Calculated properties

| formula | space group | system | theory | remark | result |
|---|---|---|---|---|---|
| zinc-blende Si0.5Ge0.5 | F-43m, no. 216 | V_{Si}–H_{i} center, an ordered alloy, charge 0, spin 1/2, about Cs symmetry, nucleus: Si with 4 Ge at 2.39 to 2.42 Å, 5.96 Å from the atom with the most spin, mean of 2 alike | DD-PBE0 on HSE06 geometries | - | spin-up minus spin-down electron count in the atom's Voronoi cell 0.028 electrons |
| the reaction C2H4* → 2 CH2* on Ru/Si-terminated CsCl-type RuSi(110) | - | - | r2SCAN+rVV10//rev-vdW-DF2 | not checked against measurements | ΔE_rxn (species adsorbed separately) 1.06 eV |
| hafnon (HfSiO4) | - | F_{O} defect, in its lowest form at each charge | r2SCAN meta-GGA | a doubtful state; not checked against measurements | ε(+1/−1) − E_v 4.66 eV; pressure coefficient of ε(+1/-1) − E_V 12 meV/GPa; d[E_C − ε(+1/-1)]/dP 13 meV/GPa |
| low-cristobalite SiO2(101) with 4.9 single silanol groups per square nanometre | - | reaction O-SiH(NMe2)2* + O3 → O-Si(NMe2)2(OOOH)* (oxidant's insertion; following O-H* + SiH(NMe2)3 → O-SiH(NMe2)2* + HNMe2; the grafted Si is bonded to one O of the surface), 1.63 nm² cell | transition-state theory on rev-vdW-DF2//r2SCAN+rVV10 | not checked against measurements; one determinant describes ozone poorly | log10 of the gas-surface reaction rate in s⁻¹ per free site at a reactant gas pressure of 1 Torr and 100 °C 4.6; log10 of the gas-surface reaction rate in s⁻¹ per free site at a reactant gas pressure of 1 Torr and 200 °C 4.2; log10 of the gas-surface reaction rate in s⁻¹ per free site at a reactant gas pressure of 1 Torr and 300 °C 3.9; log10 of the gas-surface reaction rate in s⁻¹ per free site at a reactant gas pressure of 1 Torr and 400 °C 3.8; log10 k_ads→TS (k in s⁻¹) at 100 °C 8.5; log10 k_ads→TS (k in s⁻¹) at 200 °C 9.7 |
| free-standing (001) slab of antipolar orthorhombic (Pbca) ZrO2 with 8 cation layers | - | indexed on a 10.1 × 5.3 × 5.1 Å cell, bare | r2SCAN+rVV10 | not checked against measurements; the k-mesh can miss a band edge | electron affinity (EA) based on the bulk conduction band edge, averaged over the top and bottom surfaces 2.86 eV |
| BAs | F-43m, no. 216 | Si substituting for B at the (111) coherent twin boundary, a rotation twin, charge +1 | r2SCAN (VASP) | - | Bader charge of Si at the site nearest the fault plane 1.6 e; d_min(Si–As) at the site closest to the fault plane 2.279 Å; off-center displacement of Si at the site closest to the fault plane 0.01 Å; QTAIM charge of Si at a site remote from the fault 1.7 e; shortest Si–As bond length far from the fault 2.277 Å; distance of the Si atom from its ideal site in the bulk-like region far from the fault 0.01 Å |
| the reaction CH2N* → HCN* + H* on Si-terminated tetragonal MoSi2(112) | - | - | harmonic transition-state theory on r2SCAN+rVV10//rev-vdW-DF2 | the same calculation in rev-vdW-DF2 missed its lab check on barriers; the surface itself rearranges; the barrier may be too low, as DFT didn't follow the whole path | log10 of the reverse rate constant in s⁻¹ at 300 °C, per site at unit coverages 1.4 |
| amorphous In-Ga-Zn oxide (In:Ga:Zn = 5:1:3) | - | Zn atom (bonded to 4 O; 3.45 Å from the defect) at an O vacancy holding one H (charge +1; as H on metal; the missing O was bonded to 2 In, 1 Ga and 1 Zn; nearest metals In at 2.0 Å, In at 2.2 Å, Zn at 2.5 Å, Ga at 2.8 Å and Zn at 3.6 Å) | r2SCAN meta-GGA | not checked against measurements; a learned potential made the glass; the structure isn't a minimum in HSE06; without the cell's charged background, about 0.2 eV higher per unit of positive charge; with the core hole its sign may differ | ΔE_B(Zn 1s, initial state) with respect to the pristine-film Zn average 0.19 eV; initial-state chemical shift of the Zn 1s XPS binding energy from the same atom's defect-free value 0.10 eV |
| O3 on GaN(0001) with the top Ga atoms 75% OH- and 25% H2O-covered | - | coverage 0.95 per nm², intact | r2SCAN+rVV10 | the slab has an unscreened polarization field; the surface is metastable, as it has a lower form | net atoms-in-molecules (Bader) charge on the adsorbate -0.05 e; vacuum-level change caused by the adsorbate -0.08 eV |
| non-crystalline Si2N2O | - | reaction Si-N + NH3 → Si-NH2 + H-N of one molecule with one Si-N bond, at one 1.75 Å bond picked as typical, with the attacked Si bonded to 4 N, and the leaving N to 3 Si at angles of 90° and 151° to the bond, at the transition state | r2SCAN+rVV10 | a learned potential made the glass; other bonds change too; the highest of 2 saddles; leaves out any barrier to the bond's final parting | imaginary normal-mode frequency with the remainder of the glass matrix immobilized 649 1/cm; Si–N distance (attacked atom to leaving atom) 1.82 Å; Si–N distance (attacked atom to the molecule's N) 2.99 Å; distance between the attacking molecule's nitrogen and the transferring hydrogen 1.75 Å; distance of the transferred hydrogen atom from the leaving nitrogen atom 1.16 Å |
| clean Ru(0001) | - | reaction [C2H5O]* + HfCp(NMe2)3 → NMe2* + [C2H5O]Hf(C5H5)(NMe2)2 (HfCp(NMe2)3 = (cyclopentadienyl)tris(dimethylamido)hafnium) at a full inhibitor layer of ethanol (bound by EtOH → C2H5O* + ½ H2; 5.7 per nm²), 1.57 nm² cell, gas at 10 Pa | transition-state theory on rev-vdW-DF2//r2SCAN+rVV10 | not checked against measurements; a lower path may exist; an inhibitor lifts off the surface, over an unknown barrier; from a constrained structure, not a true saddle; with estimated vibrations | lg(k/s⁻¹) for the reaction starting from the adsorbed state, 250 °C -7.5 |
| β-Si3N4(0001) with 6.0 NH2 and 6.0 NH per nm² | - | reaction N-H* + InMe3 → N-InMe2* + CH4 (first ligand exchange), 1.50 nm² cell | ωB97M-V//r2SCAN+rVV10 | not checked against measurements | adsorption energy before reaction (negative if bound) -1.07 eV; overall reaction energy, from separated reactants to separated products -0.79 eV; energy of the separated products relative to the separated reactants, at the best site found -1.22 eV; E(adsorbed products) − E(separated reactants), before desorption -0.99 eV; E_des (product) 0.21 eV |
| monoclinic (P21/c) ZrO2 with Si on 6.25% of the cation sites | - | clamped to the polar phase's (111) plane at -1% biaxial strain, in its own lowest orientation, one quasi-random Zr30Si2O64 cell | DFT (PBEsol) | not checked against measurements; the monoclinic phase is strongly distorted | ⟨ε_∞⟩ 5.21 |
| CH3 adsorbed on Al-terminated θ-CuAl2(001) precovered with 4.1 CH3 per nm² | - | 1.46 nm² cell | RPBE//rev-vdW-DF2 | the same calculation in rev-vdW-DF2 missed its lab check on clean surfaces; the surface itself rearranges | adsorption energy ΔE_ads (exothermic negative) -1.86 eV; adsorption energy penalty vs. the clean surface (positive = weaker binding) 0.09 eV |
| BN | F-43m, no. 216 | N_{i} defect, charge +1, spin 1, about D2d symmetry, nucleus: N with 4 B at 1.52 to 1.58 Å, 2.25 Å from the atom with the most spin, mean of 8 alike | DD-PBE0 on HSE06 geometries | - | ¹⁴N isotropic hyperfine coupling constant 4.43 MHz; b(¹⁴N) in A∥ = a + 2b 1.36 MHz; spin-up minus spin-down electron count in the atom's Voronoi cell 0.038 electrons |
| the reaction CH3C(C)CH2* → CH2CC* + CH3* on Mo/N-terminated β-Mo2N(001) | - | - | r2SCAN+rVV10//rev-vdW-DF2 | the same calculation in rev-vdW-DF2 missed its lab check | energy barrier for the surface reaction from the adsorbed initial state 0.99 eV |
| diffusion of subsurface C toward the Rh(111) surface | - | 1.8 C atoms/nm², from its most stable site up to 2.15 Å deep to that on the surface | BEEF-vdW + harmonic transition-state theory on rescaled rev-vdW-DF2 geometries and vibrations | - | lg(k/s⁻¹) at 200 °C 5.0; lg(k/s⁻¹) at 300 °C 6.4; lg(k/s⁻¹) at 400 °C 7.4 |
| rutile-structured TiO2 with 4 aluminum substituted for titanium and 2 missing oxygen atoms per 16 formula units | - | lowest arrangement found, stress-free, space group C2/m | DFT (PBEsol) | not checked against measurements | softest optical mode frequency at Γ (46 atoms per cell, LO-TO splitting not included) 109 1/cm; maximum optical phonon frequency at Γ (46-atom cell, LO–TO splitting neglected) 878 1/cm |
| amorphous HfO2 with 6.7 OH per 100 Å² of surface | - | reaction Hf(NEtMe)4 → HfC12H32N4(H)* (in which the surface's O-H bond parts, with what it took from the surface in brackets; Hf(NEtMe)4 = tetrakis(ethylmethylamido)hafnium) at a full inhibitor layer of acetic acid (bound by AcOH + OH* → C2H3O2* + H2O; 6.7 per nm²), less one molecule per cell,, 1.19 nm² cell | rev-vdW-DF2//r2SCAN+rVV10 | not checked against measurements; one patch of a glass that a learned potential made | TS energy relative to separated reactants 0.27 eV; shift of the transition-state energy by the inhibitor, inhibited less uninhibited surface, each at its best site 1.50 eV; reaction energy with the products still adsorbed, referenced to the separated reactants -1.33 eV |
| H2S/(2×1)-O/Mo(110) with half a monolayer of threefold-site O | - | coverage 0.89 per nm², intact | RPA@PBEsol//r2SCAN+rVV10 | not checked against measurements; at best metastable, as a reacted form is lower in r2SCAN+rVV10 | adsorbate binding energy E_b (more negative = stronger binding) -0.65 eV |
| RuAl | Pm-3m, no. 221 | (4 3 -1) facet, unreconstructed, vicinal to (110) | r2SCAN+rVV10 on rescaled PBEsol geometries | not checked against measurements; run without spin, though a magnetic state lies lower | work function φ 4.76 eV |
| gas-phase dissociation GaMe(SiMe3) → GaMe + SiMe3 | - | - | r2SCAN-D4//ωB97X-D3(BJ) | not checked against measurements | dissociation energy at 0 K 1.30 eV |
| fluorine atom replacing selenium in a free-standing 1T-HfSe2 monolayer | - | - | r2SCAN+rVV10 + SOC | a shallow level, mostly set by the cell's size; depends on the cell's size; such values missed their lab check | ε(+1/0) − E_v 0.62 eV; E_c − ε(+1/0) 0.17 eV; position of the +1/0 defect transition level relative to E_vac -5.10 eV |
| Ga-Zn-O in the amorphous phase (Ga:Zn at. ratio 5:1) | - | Zn atom (bonded to 4 O; 2.38 Å from the defect) at an O vacancy (charge +2; the missing O was bonded to 2 Ga and 1 Zn; nearest metals Ga at 2.0 Å, Zn at 2.4 Å, Ga at 2.9 Å, Ga at 3.0 Å and Ga at 3.1 Å) | r2SCAN meta-GGA | not checked against measurements; a learned potential made the glass; includes a lasting rearrangement of the glass; without the cell's charged background, about 0.2 eV higher per unit of positive charge; with the core hole its sign may differ | ΔE_B(Zn 1s, initial state) with respect to the pristine-film Zn average 0.42 eV; initial-state chemical shift of the Zn 1s XPS binding energy from the same atom's defect-free value 0.27 eV |